Simulation summary

| Formula | Symmetry | System | Functional | Remark | Smallest-magnitude principal component of the carbon-13 HFC tensor [MHz] | Intermediate-magnitude principal value of the ¹³C hyperfine tensor [MHz] | Largest-magnitude principal value of the ¹³C hyperfine tensor [MHz] | Core polarisation term of the ¹³C isotropic HFCC [MHz] |
|---|---|---|---|---|---|---|---|---|
| 3C-SiC | F-43m, no. 216 | vacancy-vacancy pair (V$_{\mathrm{C}}$–V$_{\mathrm{Si}}$), 3C polytype, charge +1, spin 3/2, about C3v symmetry, nucleus: C with 4 Si at 1.88 to 1.89 Å, 2.92 Å from the atom with the most spin, mean of 3 alike | HSE06 | a state with opposed spins is lower; not HSE06's ground state | 4.40 | 4.45 | 9.03 | -1.45 |